Computed values

Crystal, Space group, Method, Remark, Enthalpy of formation [eV atom⁻¹]
Al4Te4BrClI2, P1, SG4, doubtful: it includes the strain energy of another functional's geometry, -0.64
KBa2InBr6, R3, MACE-MPA-0 (machine-learned potential), -, -1.95